First-principles data

* AgHg2AlS4 [I-42m], Hg on Ag's site, in the growth that favours it most: r²SCAN with HSE06 band edges defect formation energy at the valence band maximum (q = +1) -1.13 eV, defect formation energy at the valence band maximum (q = 0) 0.43 eV
* calcium gallate [Pna2₁], neutral gallium vacancy, Wyckoff 4a, (x, y, z) = (0.09, 0.69, 0.67), Ga-rich chemical potentials: DFT-r2SCAN defect formation enthalpy ΔHf 8.2 eV
* lanthanum oxyselenide [P3̄m1], vanadium dopant on a lanthanum site: DFT-HSE06 charge-state transition level (1-/2-) referenced to the VBM 3.15 eV, charge-state transition level (1-/2-) under the CBM 0.23 eV
* Se2O5 [P21/c], (100) surface, ending in 2 O over 3 O, from the bulk band edges: DFT-HSE06 VBM depth below vacuum 9.2 eV